{"compound": "Ca4PBiO", "space_group": "I4mm", "system": "Va_O^0, 35-atom cell, from the pure elements", "method": "vdW-DF-cx", "remark": "doubtful: it includes the strain energy of another functional's geometry", "formation energy [eV]": 6.87}
{"compound": "zincblende zinc monoselenide", "system": "(110) face, 8.0 Å film", "method": "PET-OMAD-S (machine-learned potential)", "surface energy [J/m2]": 0.39, "measured": "surface energy 0.6 J/m² ((110) face, fracture energy, fracture experiments)"}